First-principles data

formula & space group & case & functional & remark & result \\
\hline
otherwise H-covered 4H-SiC(0001) & - & reaction Cl* + H* → HCl(g) (recombinative desorption) at two neighbouring top atoms (Si-Cl and Si-H), cell cross-section 0.98 nm² parallel to the surface & HSE06-D3(BJ)//r²SCAN+rVV10 & not checked against measurements; its electronic state is in doubt & reaction energy with products at infinite separation 4.35 eV \\
the gas-phase ligand exchange SiH2Cl2 + SiH3N(CH3)2 → SiHCl2N(CH3)2 + SiH4 & - & - & ωB97M-V//ωB97X-D3(BJ) & not checked against measurements & 298 K reaction enthalpy -33.7 kJ mol⁻¹; reaction Gibbs energy Δ$_{r}$G at 100 °C and 1 bar -26.0 kJ mol⁻¹; reaction Gibbs energy Δ$_{r}$G at 200 °C and 1 bar -23.5 kJ mol⁻¹; reaction Gibbs energy Δ$_{r}$G at 300 °C and 1 bar -21.0 kJ mol⁻¹; reaction Gibbs energy Δ$_{r}$G at 400 °C and 1 bar -18.4 kJ mol⁻¹ \\
cubic BN & - & vacancy–Si complex (V$_{\mathrm{N}}$–Si$_{\mathrm{B}}$), charge +2, atom: Si with 3 N at 1.74 Å, part of the defect & r²SCAN ΔSCF & such values missed their lab check; the frozen core may make Si's shifts 10 to 20% too large & Si 2p BE shift referenced to the silicon-on-boron defect with charge +1 0.04 eV; initial-state contribution to the Si 2p core-level shift relative to substitutional Si on the B site in charge state +1 0.65 eV; final-state screening term in ΔE$_{B}$(Si 2p) relative to Si_B(q = +1) -0.61 eV \\
Al_Cu in the outermost atomic layer of Cu(111) & - & - & BEEF-vdW on rescaled rev-vdW-DF2 geometries & the same calculation in rev-vdW-DF2 missed its lab check on pure metals & substitution energy of Al for Cu relative to bulk Al and bulk Cu -0.62 eV; segregation energy ΔE$_{seg}$ referenced to a like site 4.1 Å beneath the surface (negative values favour this site) 0.05 eV \\
the reaction Ir(acac)(CO)2* + H* → Ir(CO)2* + Hacac* on Al/Ir-terminated IrAl(110) & - & Hacac: acetylacetone (enol), acac: acetylacetonate & r²SCAN+rVV10//rev-vdW-DF2 & the same calculation in rev-vdW-DF2 missed its lab check; the saddle is only one stage's, and another may be higher; DFT didn't follow the whole path & E$_{act}$ vs. separately adsorbed reactants 1.51 eV \\
clean Si(001)-2×1, with its top two layers of Ge & - & reaction SiH2Cl2(g) → SiHCl2* + H* (dissociative adsorption) at the two atoms of one dimer (bare Ge and bare Ge), 2.36 nm² cell & transition-state theory on rev-vdW-DF2//r²SCAN+rVV10 & r2SCAN+rVV10 missed its lab check on barriers & lg(r/s⁻¹) per free surface site, gas → TS, 1 Torr, 400 °C -1.5; lg(r/s⁻¹) per free surface site, gas → TS, 1 Torr, 600 °C -0.8; lg(r/s⁻¹) per free surface site, gas → TS, 1 Torr, 800 °C -0.4; lg(r/s⁻¹) per free surface site, gas → TS, 1 Torr, 1000 °C 0.0; log10 of the surface reaction rate constant in s⁻¹, starting from the adsorbed state, at 400 °C 6.6; log10 of the surface reaction rate constant in s⁻¹, starting from the adsorbed state, at 600 °C 7.7 \\
TaAl$_{3}$ & No. 139 & stoichiometric, D0_22 structure & RPBE + transition-state theory with r²SCAN vibrations & the same calculation in r2SCAN missed its lab check on diffusion in compounds; a lower path may exist & Arrhenius activation energy of the c-axis mass-transport diffusion coefficient of complete formula units (not a tracer coefficient) at 300 °C 3.94 eV; log10[D$_{f}$.u. (cm² s⁻¹)] for net mass transport, not tracer diffusion, at 100 °C, ∥ c -52.6; log10[D$_{f}$.u. (cm² s⁻¹)] for net mass transport, not tracer diffusion, at 300 °C, ∥ c -34.0; log10[D$_{f}$.u. (cm² s⁻¹)] for net mass transport, not tracer diffusion, at 400 °C, ∥ c -28.9 \\
amorphous InGaZnO4 & - & Zn atom (bonded to 4 O; 1.74 Å from the defect) at an O vacancy (charge 0; the missing O was bonded to 2 In and 1 Zn; nearest metals Zn at 1.7 Å, In at 1.8 Å, In at 2.2 Å, Zn at 2.7 Å and Zn at 3.1 Å) & LAK on r²SCAN geometries & such values missed their lab check; a learned potential made the glass & C_Q(⁶⁷Zn) -10.6 MHz \\
rearranged form of amorphous SiO2 with F & - & one impact of a neutral 50 eV Ar atom, incident along the normal, aimed at a point 0.1 Å from the middle of the widest gap between the top atoms, on a line that passes 1.84 Å from F 0.5 Å below the top and 1.56 Å from O 1.2 Å below the top, slab at 0 K, depths below the host's highest atom, negative above it & r²SCAN molecular dynamics & one trajectory, not a mean; a learned potential made the glass & kinetic energy of the projectile at t = 27.2 fs 40.45 eV; kinetic energy of the projectile at t = 31.9 fs 37.43 eV; kinetic energy of the projectile at t = 41.7 fs 17.63 eV; kinetic energy of the projectile at t = 43.1 fs 15.16 eV; kinetic energy of the projectile at t = 72.7 fs 6.71 eV; kinetic energy of the projectile at t = 138.9 fs 0.11 eV \\
hydroxylated monoclinic ZrO$_{2}$(-111) with 4.5 bridging OH nm⁻² & - & reaction O-H* + Ru(PhEt)(Et-chd) → O-Ru(PhEt)(Et-chd·H)* (Ru(PhEt)(Et-chd) = (1-ethyl-1,4-cyclohexadiene)(ethylbenzene)ruthenium), surface cell area 1.33 nm², p = 10 Pa & transition-state theory on HSE06-D3(BJ)//r²SCAN+rVV10 & r2SCAN+rVV10 missed its lab check on sticking probabilities; a lower path may exist; with estimated vibrations & lg(k/s⁻¹) for the reaction starting from the adsorbed state, 250 °C -2.1 \\
amorphous In-Ga-O with In:Ga = 2:1 & - & O atom (bonded to 3 In and 1 Ga; 3.91 Å from the defect) at interstitial H (charge -1; as H on metal; nearest metals In at 1.8 Å, In at 2.2 Å, In at 2.5 Å, In at 3.0 Å and In at 3.2 Å) & LAK on r²SCAN geometries & such values missed their lab check; a learned potential made the glass; usually not the lowest form at this charge; includes a lasting rearrangement of the glass & C_Q(¹⁷O) 2.95 MHz \\
the gas-phase dissociative electron attachment e⁻ + Si5H12 → Si(SiH3)3⁻ + SiH3 & - & - & PBE0-D3(BJ)//ωB97X-D3(BJ) & not checked against measurements & thermodynamic threshold energy at 0 K 0.66 eV \\
TiO$_{2}$:Si (rutile, 1 Si_Ti in 8 f.u.) & - & (110)-oriented single-domain C2/m film, biaxial misfit strain u$_{m}$ = -2%, parent rutile axes ordered a ≤ b, 0 K, fixed-strain boundary conditions & LDA & the same calculation in r2SCAN+rVV10 missed its lab check; for one orientation of the dopants; undoped rutile TiO2 comes out much too soft & average static dielectric constant 51.6; static out-of-plane permittivity 59.2; static dielectric constant along a 49.2; static ε$_{r}$ along b 49.2; c-axis static dielectric constant 56.2 \\
disordered RuO2 layer on Ru(0001), with 3.8 OH per nm² (a model of ruthenium's native oxide) & - & MoCl5 adsorbed, 1.57 nm² cell & transition-state theory on rev-vdW-DF2//r²SCAN+rVV10 & not checked against measurements; includes a change of the surface's moments; includes a rearrangement of the surface; its electronic state is in doubt; one patch of a glass that a learned potential made & activation energy for molecular desorption from the Arrhenius equation at 250 °C 2.06 eV; log10(k$_{des}$/s⁻¹) for molecular desorption at 150 °C -6.2; log10(k$_{des}$/s⁻¹) for molecular desorption at 250 °C -1.5; log10(k$_{des}$/s⁻¹) for molecular desorption at 350 °C 1.7; log10(k$_{des}$/s⁻¹) for molecular desorption at 450 °C 4.0 \\
the gas-phase reaction WOI4 → WOI3 + I & - & - & a collision-limit estimate on PBE0-D3(BJ) with Lindemann falloff & not checked against measurements & log10 of an upper bound on the rate constant in s⁻¹ at 300 °C, in 100 Pa of N$_{2}$ 3.0 \\
otherwise H-covered Si(001)-2×1 & - & band of the C-C stretch of CH bonded to C and Si (one mode per cell) at the reacting site after the step C2H2(g) → C2H2* (at the two atoms of one dimer (bare Si and bare Si)), 2.4 nm² cell & rev-vdW-DF2 & the product may have lower forms & vibrational frequency in the harmonic approximation 1450 cm-1 \\
surface decomposition of SiFI2* to SiI2* + F* on the Si termination of NiSi2(111) & - & - & harmonic transition-state theory on RPBE//rev-vdW-DF2 & a reactant or product has no intact minimum & log10(k$_{f}$/s⁻¹) at 200 °C 1.3; log10(k$_{f}$/s⁻¹) at 300 °C 3.3; log10(k$_{f}$/s⁻¹) at 400 °C 4.7 \\
beta-Ga$_{2}$O$_{3}$ & - & substitutional Cu impurity at the Ga site (Cu$_{\mathrm{Ga}}$), octahedral Ga site, neutral, 2 unpaired electrons, 1e20 defects/cm³, axes b < c < a & r²SCAN + T-matrix and Boltzmann transport & this method missed its lab check; leaves out scattering by the defect's spin or reorientation & lattice thermal conductivity along the a axis at 300 K 14.0 W/(m K); lattice thermal conductivity along the b axis at 300 K 22.7 W/(m K); lattice thermal conductivity κ$_{L}$ along c* at 300 K 18.1 W/(m K) \\
cleavage of the Si(OH)$_{2}$-Si backbond by HF$_{2}$⁻ in water on an edge of the H-capped Si10 cage model of Si(100) & - & 3 additional explicit water molecules, 1 M etchant, associative mechanism & ωB97M-V/SMD//B3LYP-D4 & this method missed its lab check & E$_{elec}$(PC) rel. to isolated reactants -150.6 kJ mol⁻¹ \\
4H-SiC (P63mc) with Al on 2.78% of the Si sites (1.3×10²¹ cm⁻³) & - & periodic array of neutral dopants, site beside 4 C (hexagonal), at the undoped r2SCAN lattice, site symmetry 3m, no spin-orbit coupling & LAK on r²SCAN geometries & the same calculation in HSE06 missed its lab check; another form is close in energy, and other methods may prefer it & m$_{opt}$,c of the pristine host under rigid-band hole doping to the same carrier concentration 0.969 mₑ; optical mass m*$_{opt}$ normal to c (undoped host, rigid bands, same hole concentration) 1.11 mₑ \\
free pair of neutral potassium and selenium atoms & - & collision: head-on, energy: CM frame, electronic state: lowest found & scalar-relativistic CCSD(T) & not checked against measurements & minimum internuclear distance at a collision energy of 1000 eV 0.532 Å \\
a-HfO$_{2}$ on a-SiO$_{2}$ & - & Ti on Hf's site (charge -1; spin moment 1 μB; at the interface; nearest its centre are Ti at 0.0 Å, O at 1.9 Å and O at 2.0 Å) in a stack & PBEsol on HSE06 geometries & atoms' shifts narrowly missed their lab check; one small model of the interface; includes a wider rearrangement of the stack & initial-state O 1s BE shift due to the defect for the atom with the lower of 2 distinct values 3.5 Å from its center -0.48 eV; initial-state ΔBE(O 1s) due to the defect (single atom, higher ΔBE of 2 site types 3.5 Å from defect center) -0.07 eV; initial-state contribution to the defect-induced Hf 4f binding-energy shift of an atom 3.7 Å from the defect's center -0.22 eV \\
ZrHfO$_{4}$ & No. 7 & substitutional Fe impurity at the Hf site (Fe$_{\mathrm{Hf}}$), polar orthorhombic phase, Hf and Zr in alternate (001) planes, charge +2, spin 2, about C1 symmetry, nucleus: O with 1 Fe at 1.79 Å, 1 Zr at 2.53 Å and 1 Hf at 2.78 Å, 1.79 Å from the atom with the most spin & r²SCAN on HSE06 geometries & a lower, rearranged state exists; the ground state is unsure; in a test radical the isotropic part was over 25% off the all-electron value & isotropic ¹⁷O HFCC -25.5 MHz; A$_{dip}$(¹⁷O) (A∥ = A$_{iso}$ + 2A_dip) -21.4 MHz \\
reaction Si2H6* → SiH3SiH2* + H* on Si-terminated CoSi2(111) precovered with 5.4 SiCl per nm² & - & 1.12 nm² of surface per periodic cell & RPBE//rev-vdW-DF2 & the clean surface's value is doubtful; it binds differently on the clean surface & E$_{TS}$(covered) − E$_{TS}$(clean), both relative to the gas phase 1.08 eV \\